DFT results

Crystal; Symmetry; Case; Theory; Remark; Result
cubic intermetallic MgNbCo2; Fm-3m; -; r2SCAN; -; atomic volume 13.6 Å³/atom
triclinic intermetallic Cu4Al5; P-1; -; HSE12s+SOC; -; density of states N(E) averaged over approximately EF ± 0.2 eV 0.253 states/eV per atom
Pt4Ni4Ga; I4/mmm; -; r2SCAN; -; "unit-cell parameter a 7.846 Å; unit cell dimension c 3.827 Å; ρ 15.29 g/cm³; average nearest-neighbour interatomic distance 2.532 Å"
HfFe5; F-43m; -2% biaxial strain in the (001) plane; PBEsol; -; "strain energy Es 9.488 meV atom⁻¹; average in-plane normal stress (+ tensile, − compressive) -6.339 GPa"
tetragonal intermetallic BaRhPb3; I4mm; -; PBEsol; without LO-TO splitting; highest-frequency Γ mode without LO–TO splitting 177 cm-1
tetragonal intermetallic Mn2CuPdNi2; P4/mmm; at a pressure of 4 GPa; HSE06; -; atomic volume 12.9 Å³/atom
triclinic C2ClNO; P-1; -; GLLB-SC; -; computed band-gap energy 5.91 eV
tetragonal intermetallic LaPtCuIn2; P4/nmm; -; PBEsol; -; atomic volume 21.7 Å³/atom
FePtP6; C2/m; -; BLYP; -; computed band-gap energy 0.00 eV
InGa6As3Sb4; R3m; -1% biaxial strain in the (0001) plane; SevenNet-l3i5+D3(BJ) (machine-learned potential); -; atomic volume 26.3 Å³/atom
tetragonal intermetallic Mn3FePdNi3; P4mm; -; PBEsol; -; ΔEf 0.04 eV atom⁻¹
tetragonal intermetallic BaSr3Pd; I4mm; -; PBEsol; -; "density of states N(E) averaged over approximately EF ± 0.2 eV 0.698 states/eV per atom; Voigt–Reuss–Hill shear modulus 10.38 GPa; isotropic Young's modulus in the Voigt–Reuss–Hill (VRH) scheme 25.51 GPa; single-crystal elastic constant C11 36.63 GPa; single-crystal elastic constant C12 10.21 GPa; single-crystal elastic constant C13 7.69 GPa"
HfSiO4; I41/amd; -1% biaxial strain in the (001) plane; rev-vdW-DF2; -; computed Eg (direct) 5.932 eV
orthorhombic scandium tin antimonide Sc2SnSb; Cmcm; -; HSE06; -; incompressibility 73 GPa
PbSi4C4Sn; Cm; -; LAK; -; computed band-gap energy 0.00 eV
tetragonal mercury zinc sulfide Hg2Zn5S7; I-4m2; (001) in-plane biaxial strain of -3%; N12; -; computed Eg (direct) 0.987 eV